{"compound": "wurtzite GaAs", "method": "GGA-PBE", "Hill-averaged shear modulus G_H [GPa]": 39.90, "VRH Young's modulus [GPa]": 98.12, "single-crystal elastic constant C11 [GPa]": 119.8, "single-crystal elastic constant C12 [GPa]": 37.86, "single-crystal elastic constant C13 [GPa]": 22.78, "single-crystal elastic constant C33 [GPa]": 137.9, "measured": "GaAs (F-43m): shear modulus 46.6 GPa, Young's modulus 118 GPa"}